First-principles data

Within GGA-PBEsol, In2SnPb (I-4m2) (+2% uniaxial strain along [010]) (remark: without LO-TO splitting) is found to have a highest optical phonon frequency at Γ of 104 1/cm. Within PET-MAD-S 1.6 (machine-learned potential), NbRh₂Pt (P4/mmm) is found to have a C44 of 160.9 GPa, a νH of 0.274, a longitudinal wave speed cL in a polycrystal of 5.484 km s⁻¹, a speed of sound (shear waves, polycrystal) of 3.059 km s⁻¹ and a Debye characteristic temperature from elastic data of 413.1 K. Ti₂MoZn₃ (P4/mmm) was studied in AM05, where its DOS within ~0.2 eV of EF equals 0.842 states/eV per atom. Within HSE, Ba₂La₄SO₇ (R3m) (+3% isotropic strain within the (0001) plane) (remark: without LO-TO splitting) is found to have a highest optical phonon frequency at Γ of 449 1/cm. NiV (Pm-3m) was studied in GGA-PBEsol, where its heat of formation equals 0.02 eV per atom. Within r2SCAN+D3(BJ), VSTe (P6̄m2) is found to have a cell volume per atom of 21.2 Å³ per atom. Hf2CSe (R3m) was studied in HSE, where its theoretical energy band gap equals 0.00 eV. YMn₂Si₂ (I4/mmm) (in the ScMn₂Si₂ lattice) was studied in r²SCAN, where its theoretical energy band gap equals 0.00 eV. zinc silicon nitride (R3̄m) was studied in PET-OMat-S+D3(BJ) (machine-learned potential) (remark: without LO-TO splitting), where its highest optical phonon frequency at Γ equals 734 1/cm. Within HSE, Mg4ZnCd3Ga4 (P-43m) is found to have a lowest optical phonon frequency at Γ (imaginary shown as negative) of 50.38 1/cm. Within SevenNet-l3i5 (machine-learned potential), Cu3Au-type NbIr₃ (+1.5% isotropic strain within the (001) plane) is found to have a lowest optical phonon frequency at Γ (imaginary shown as negative) of 83.55 1/cm. Li₂BaAsP (I4mm) was studied in PET-OMat-S (machine-learned potential), where its lowest optical phonon frequency at Γ (imaginary shown as negative) equals 109.2 1/cm. Within WC, MoGeSi (I4mm) is found to have a theoretical energy band gap of 0.00 eV. ZrSiGe₂O₈ (Immm) (at a pressure of 5 GPa) was studied in rigid-ion Morse (force field) (remark: without LO-TO splitting), where its highest optical phonon frequency at Γ equals 1089 1/cm. Within HSE06+D3(BJ), Sn3GeS2Se6 (P3m1) (-2.4% uniaxial strain along [1-100]) is found to have a theoretical lowest direct bandgap of 1.081 eV. Within HSE, MgRuAl (Pmmm) is found to have a bulk modulus B of 105 GPa. Within HSE, C54 titanium disilicide (remark: without LO-TO splitting) is found to have a highest optical phonon frequency at Γ of 441 1/cm. Within DFT-LDA, Hg₃Zn₄Se₇ (I4̄m2) is found to have a heat of formation of -0.45 eV per atom. PdNi₂Al (P4/mmm) (-0.5% [001] uniaxial strain) was studied in WC, where its DOS within ~0.2 eV of EF equals 1.010 states/eV per atom, its mean Fermi speed equals 2.442 10⁵ m/s, its spin polarization near the Fermi level equals -23.65 % and its maximum spin magnetic moment on a single atom equals 0.215 μB. Pt2SiGe3 (P3m1) (on the lattice of Sn2SiGe3) was studied in optB88-vdW, where its theoretical energy band gap equals 0.00 eV. Within DD-r2SCANH+SOC, InGaTe₃ (P2₁/m) is found to have a theoretical energy band gap of 0.91 eV. Within GGA-PBEsol, Ca₂ThS₄ (Cmmm) (-3% [001] uniaxial strain) is found to have a lowest optical phonon frequency at Γ (imaginary shown as negative) of 60.20 1/cm, an average high-frequency dielectric constant of 5.126 and a directionally averaged long-wavelength refractive index of 2.264. Within GGA-PBEsol, CuBTe2 (I-42d) is found to have a cell volume per atom of 21.2 Å³ per atom. Within r²SCAN, NaCaLaF₆ (P3) (-3% isotropic strain within the (0001) plane) is found to have a static dielectric constant of 8.8. InGa3S2Se4 (P1) was studied in SevenNet-0+D3(BJ) (machine-learned potential), where its heat of formation equals -0.61 eV per atom. Within optPBE-vdW, GaB₄N₄Sb (Imm2) is found to have a DOS within ~0.2 eV of EF of 0.131 states/eV per atom. Within r²SCAN, SnGe7Si4 (P1) (-0.8% biaxial strain in the (001) plane) is found to have a cell parameter a of 6.881 Å, a b-axis lattice constant of 6.881 Å, a c-axis lattice parameter of 6.949 Å, a ρ of 4.565 g cm⁻³, an avg. NN distance rNN of 2.402 Å and a minimum first-shell coordination distance d_min of Sn of 2.556 Å. Within r²SCAN, Ba3SrTa2O9 (P-3m1) (+2.4% biaxial strain in the (10-10) plane, other dimensions held) is found to have a strain-induced change in total energy of 12.27 meV per atom and a half-trace of the in-plane stress tensor (compression negative) of 4.873 GPa. Within r2SCAN+D3(BJ), Mn2F3I (Cm) (remark: not the ground state; without LO-TO splitting) is found to have a highest optical phonon frequency at Γ of 480 1/cm. spinel titanium disulfide (sheared by +6.75% between the [110] and [001] axes) was studied in GFN1-xTB (tight binding) (remark: without LO-TO splitting), where its highest optical phonon frequency at Γ equals 348 1/cm. MgZn3Se3Te (P3m1) (+1% biaxial strain in the (11-20) plane) was studied in GGA-PBEsol (remark: without LO-TO splitting), where its highest optical phonon frequency at Γ equals 297 1/cm. Within HSE12, W2CuRh (Pmm2) is found to have a DOS within ~0.2 eV of EF of 0.423 states/eV per atom and a mean Fermi speed of 6.133 10⁵ m/s.